interstitial H in amorphous In-W-Zn oxide (In:W:Zn = 3:1:2) (charge -1, as a hydroxyl whose O is bonded to Zn at 2.15 Å, In at 2.25 Å, In at 2.27 Å, with the next O 1.93 Å from H) was studied in r2SCAN (remark: a learned potential made the glass; this method's wavenumbers just missed their lab check), where its ν_O-H (harmonic) equals 3539 cm-1, its O–H distance equals 0.975 Å and its Bader charge on H equals 0.58 e.
H interstitial in amorphous In-Si-O (In:Si = 14:1) (charge -1, as a hydroxyl whose O is bonded to In at 2.23 Å, In at 2.29 Å, In at 2.32 Å, with the next O 1.92 Å from H) was studied in r2SCAN (remark: a learned potential made the glass; this method's wavenumbers just missed their lab check), where its ν_O-H (harmonic) equals 3507 cm-1, its O–H distance equals 0.977 Å and its Bader charge on H equals 0.56 e.
Within r2SCAN, amorphous indium silicon zinc oxide (In:Si:Zn = 3:1:2 in atomic ratio) with interstitial hydrogen (charge +1, as a hydroxyl whose O is bonded to In at 2.07 Å, In at 2.10 Å, with the next O 1.59 Å from H) (remark: a learned potential made the glass; this method's wavenumbers just missed their lab check) is found to have a ν_O-H (harmonic) of 2974 cm-1, an O–H distance of 1.002 Å and a Bader charge on H of 0.64 e.
amorphous indium hafnium zinc oxide (In:Hf:Zn = 3:1:2 in atomic ratio) with interstitial hydrogen (charge +1, as a hydroxyl whose O is bonded to Hf at 2.10 Å, In at 2.32 Å, In at 2.38 Å, with the next O 1.54 Å from H) was studied in r2SCAN (remark: a learned potential made the glass; this method's wavenumbers just missed their lab check), where its ν_O-H (harmonic) equals 2778 cm-1, its O–H distance equals 1.009 Å and its Bader charge on H equals 0.61 e.